Computed values

We ran r²SCAN on CaCuIn2 intermetallic in Cmcm, No. 63 and found that its 1D u_rms(Ca) at 298 K is 0.107 angstrom, its 1D u_rms(Cu) at 298 K is 0.104 angstrom and its 1D u_rms(In) at 298 K is 0.099 angstrom.
We ran r2SCAN+U on CrO5P in Pnma, No. 62 and found that its 1D u_rms(Cr) at 298 K is 0.083 angstrom, its 1D u_rms(P) at 298 K is 0.079 angstrom and its 1D u_rms(O) at 298 K is 0.111 angstrom.
When sodium actinium sulfide (NaAcS2) in I41/amd, No. 141 is calculated with r2SCAN+rVV10, the 1D u_rms(Na) at 298 K is 0.163 angstrom, the 1D u_rms(Ac) at 298 K is 0.091 angstrom and the 1D u_rms(S) at 298 K is 0.109 angstrom.
When high-temperature clinoenstatite (magnesium metasilicate) in C2/c, No. 15 is calculated with r²SCAN, the 1D u_rms(Mg) at 298 K is 0.074 angstrom, the 1D u_rms(Si) at 298 K is 0.062 angstrom and the 1D u_rms(O) at 298 K is 0.079 angstrom.
When double perovskite MoMgBa2O6 is calculated with r²SCAN, the 1D u_rms(Ba) at 298 K is 0.075 angstrom, the 1D u_rms(Mg) at 298 K is 0.072 angstrom, the 1D u_rms(Mo) at 298 K is 0.055 angstrom and the 1D u_rms(O) at 298 K is 0.081 angstrom.
When CaBaSbF7 in P21/c, No. 14 is calculated with r²SCAN, the 1D u_rms(Ba) at 298 K is 0.122 angstrom, the 1D u_rms(Ca) at 298 K is 0.111 angstrom, the 1D u_rms(Sb) at 298 K is 0.105 angstrom and the 1D u_rms(F) at 298 K is 0.145 angstrom.
When zinc indate (ZnIn2O4) in Pnma, No. 62 is calculated with r²SCAN, the 1D u_rms(Zn) at 298 K is 0.099 angstrom, the 1D u_rms(In) at 298 K is 0.075 angstrom and the 1D u_rms(O) at 298 K is 0.088 angstrom.
When BiTeSe in C2/m, No. 12 is calculated with r2SCAN+rVV10, the 1D u_rms(Bi) at 298 K is 0.141 angstrom, the 1D u_rms(Te) at 298 K is 0.127 angstrom and the 1D u_rms(Se) at 298 K is 0.126 angstrom.